Calculations on interfacial B in the Cu(111)/Ta-TaN(0001) coincidence interface (Ta-terminated TaN, WC structure type) (most stable site, one solute atom per 0.66 nm², matched at 4:3 surface cells, rotated by 30°, TaN strained by -0.6% and -0.6%) with DFT (r2SCAN) (remark: an idealized interface, with no sites tried inside the TaN) yield a shortest B-Cu distance from the solute of 2.03 Å, a shortest B-Ta distance from the solute of 2.39 Å, a Bader charge of the B solute of -0.81 e and a Voronoi volume of the B solute of 9.6 Å³.